Calculated properties

formula	symmetry	case	theory	remark	surface energy γ [J/m2]
CsTlZnSiTe$_{4}$(1 0 -2) slab	C2/c	-	r²SCAN	-	0.15
BeB38As38Te	P3	(0001) surface	r²SCAN	may be polar	2.04
BeAs$_{2}$(1 1 0) slab	C2/c	-	r²SCAN	-	0.86
HgAl2SnAs4	I-42m	(102) surface	r²SCAN	-	0.64
Sc$_{2}$ReTc$_{3}$(20-21) slab	P6$_{3}$/mmc	-	r²SCAN	-	2.55
Hf$_{4}$O$_{5}$N$_{2}$(1 1 1) slab	I4cm	-	r²SCAN	-	1.30
Bi$_{2}$Br$_{5}$Cl(2 0 -1) slab	Pm	-	r²SCAN+rVV10	-	0.20
Fe5Al3	Im-3m	(211) surface	r²SCAN	perhaps lowered by a distortion	2.01